Calculated properties

Calculations on YSc$_2$S$_3$ in P$\bar{3}$m1 (-1% uniaxial strain parallel to [11$\bar{2}$0]) with MACE-MPA-0 (machine-learned potential) yield a cell volume per atom of 19 A^3/atom. Calculations on lithium uranate in I4/mmm with r²SCAN yield a ρ of 5.375 g cm⁻³, a mean nearest-neighbour (NN) spacing of 1.930 Å, a lattice parameter a of 4.345 Å, a c of 10.34 Å and a d$_{avg}$ (Li site to first-shell neighbours) of 1.819 Å. With HSE12s, we obtain for MgAg$_2$MnO$_4$ in P2/m a theoretical bandgap energy of 1.5 eV. With PBEsol+DMFT, we obtain for Co$_2$Ag$_2$Cu$_3$ in R3m a long-time d-shell moment in the paramagnet (maximum over sites) of 1.270 μB, a largest equal-time local magnetic moment of any d shell of 1.748 μB and a mass enhancement m*/m of 3.530. With RPA@PBEsol, we obtain for Mn$_2$Co$_4$AlGe in R$\bar{3}$m (remark: doubtful: it includes the strain energy of another functional's geometry) an E$_{form}$ of -0.3 eV/atom. With GGA-PBEsol, we obtain for TaWSe5 in C2/c an E$_{form}$ of -0.1 eV/atom. With r²SCAN, we obtain for Ti$_2$FeCo$_9$ in P4/mmm (remark: doubtful; without LO-TO splitting) an ω$_{max}$(Γ) of 311 cm^-1. Calculations on Pb$_5$ZnSe$_6$ in C2/m (+3% uniaxial strain parallel to [001]) with r²SCAN yield a theoretical direct gap E$_g$,dir of 0.992 eV.